1. Sc (scandium) [P6/mmm]: MACE-MPA-0 (machine-learned potential) θ_D from elastic constants 331.7 K [observed: Sc (phase not stated): Debye temperature = 360 K (calorimetric, Debye fit near T/theta = 0.3)]
2. B1 aluminium nitride: optB86b-vdW bulk modulus B 261 GPa [observed: bulk modulus = 221 GPa (rocksalt)]
3. Fe (elemental iron) [Im3̄m], initial structure: Fmmm: TPSS near-Fermi-level density of states (DOS, window half-width ≈ 0.2 eV) 0.842 states/eV per atom, ⟨v_F⟩ 4.416 10⁵ m/s, spin polarization near the Fermi level 47.95 %, maximum site-projected spin moment 2.210 μB [observed: ordered moment = 2.2 μB (bcc, for Fe, 0 K, neutron diffraction)]
4. WMo2CrN4 [P3m1], -1.5% biaxial strain in the (0001) plane, other dimensions held: WC (remark: doubtful) near-Fermi-level density of states (DOS, window half-width ≈ 0.2 eV) 0.452 states/eV per atom